Simulation summary

CsF₆Rb₂Ru (Pmmn) by DFT (r2SCAN) → closest Ru–F contact distance 1.99 Å, closest Rb–F contact distance 2.76 Å, closest Cs–F contact distance 2.87 Å
MgFeSn2O6 (P1) by r²SCAN+U → Pugh's ductility index (B/G) 2.46, speed of sound (longitudinal) 6.47 km s⁻¹, transverse acoustic velocity 3.32 km s⁻¹, mean sound velocity v_m 3.72 km s⁻¹, T_D 491 K, κ_min 1.4 W/m·K
AuLa₂Ni (P2₁/m) by DFT (r2SCAN) → bare Drude plasma energy 4.14 eV, smallest principal value of unscreened ħω_p 3.73 eV, energy of the lowest-lying plasmon 11.95 eV, negative of the ratio of the real to the imaginary part of the permittivity at 633 nm 0.23, solar absorptance of an opaque sample 40 %, T_vis of a 10 nm film 27 %
Co₂MnNi₅ (Fmm2) by DFT (r2SCAN) → cell volume per atom 10.9 Å3/atom